interstitial Cu at the Σ5 (310)[001] symmetric tilt grain boundary in rock-salt TiN, most stable interstitial site, one solute atom per 0.57 nm²
functional: r²SCAN
remark: not checked against measurements
energy change on segregation from an interstitial site in bulk TiN (negative if energetically favourable): -5.65 eV